First-principles data

| Formula | Symmetry | Theory | Result |
|---|---|---|---|
| YScGe$_{2}$ | Amm2 | r²SCAN | degree of current spin polarization (negative when minority-spin dominated) 0.0 %; minimum directional plasma frequency 2.07 eV; maximum directional plasma frequency ω$_{p}$,max 5.58 eV; resistivity–MFP product 17.4 10⁻¹⁶ Ω m²; ρλ product along the best axis 8.0 10⁻¹⁶ Ω m²; (ρλ)_max (worst axis) 62.1 10⁻¹⁶ Ω m² |
| rhombohedral Cu$_{9}$S$_{5}$ | - | r²SCAN+rVV10 | degree of current spin polarization (negative when minority-spin dominated) 0.0 %; root-mean-square Fermi speed ⟨v_F²⟩^(1/2) 2.90 10⁵ m/s; minimum directional plasma frequency 1.44 eV; resistivity–MFP product 30.1 10⁻¹⁶ Ω m²; resistivity times electron mean free path along the axis where the product is smallest 23.8 10⁻¹⁶ Ω m²; (ρλ)_max (worst axis) 64.2 10⁻¹⁶ Ω m² |
| Sc3ReC4 | Immm | r²SCAN+rVV10 | degree of current spin polarization (negative when minority-spin dominated) 0.0 %; root-mean-square Fermi speed ⟨v_F²⟩^(1/2) 4.36 10⁵ m/s; minimum directional plasma frequency 1.64 eV; resistivity–MFP product 35.6 10⁻¹⁶ Ω m²; resistivity times electron mean free path along the axis where the product is smallest 20.7 10⁻¹⁶ Ω m²; (ρλ)_max (worst axis) 73.2 10⁻¹⁶ Ω m² |
| LuIrC | P4/mmm | r²SCAN+rVV10 | degree of current spin polarization (negative when minority-spin dominated) 0.0 %; root-mean-square Fermi speed ⟨v_F²⟩^(1/2) 8.35 10⁵ m/s; minimum directional plasma frequency 4.21 eV; resistivity–MFP product 9.3 10⁻¹⁶ Ω m²; resistivity times electron mean free path along the axis where the product is smallest 4.4 10⁻¹⁶ Ω m²; (ρλ)_max (worst axis) 21.1 10⁻¹⁶ Ω m² |
| La$_{2}$H$_{5}$ | R$\bar{3}$m | r²SCAN+rVV10 | degree of current spin polarization (negative when minority-spin dominated) 0.0 %; root-mean-square Fermi speed ⟨v_F²⟩^(1/2) 4.79 10⁵ m/s; minimum directional plasma frequency 2.27 eV; resistivity–MFP product 29.7 10⁻¹⁶ Ω m²; resistivity times electron mean free path along the axis where the product is smallest 25.2 10⁻¹⁶ Ω m²; (ρλ)_max (worst axis) 45.7 10⁻¹⁶ Ω m² |
| Sc$_{3}$P | Pnma | r²SCAN | degree of current spin polarization (negative when minority-spin dominated) 0.0 %; minimum directional plasma frequency 0.97 eV; maximum directional plasma frequency ω$_{p}$,max 1.33 eV; resistivity–MFP product 60.4 10⁻¹⁶ Ω m²; resistivity times electron mean free path along the axis where the product is smallest 43.6 10⁻¹⁶ Ω m²; (ρλ)_max (worst axis) 79.6 10⁻¹⁶ Ω m² |
| PtBe$_{12}$ | I4/mmm | r²SCAN+rVV10 | degree of current spin polarization (negative when minority-spin dominated) 0.0 %; root-mean-square Fermi speed ⟨v_F²⟩^(1/2) 6.75 10⁵ m/s; minimum directional plasma frequency 3.67 eV; resistivity–MFP product 19.7 10⁻¹⁶ Ω m²; resistivity times electron mean free path along the axis where the product is smallest 13.4 10⁻¹⁶ Ω m²; (ρλ)_max (worst axis) 25.8 10⁻¹⁶ Ω m² |
| Ba$_{2}$CaCu$_{2}$AuO$_{7}$ | Pmmm | r²SCAN+rVV10 | degree of current spin polarization (negative when minority-spin dominated) 0.0 %; root-mean-square Fermi speed ⟨v_F²⟩^(1/2) 4.09 10⁵ m/s; minimum directional plasma frequency 1.16 eV; resistivity–MFP product 31.1 10⁻¹⁶ Ω m²; resistivity times electron mean free path along the axis where the product is smallest 20.0 10⁻¹⁶ Ω m²; (ρλ)_max (worst axis) 139.9 10⁻¹⁶ Ω m² |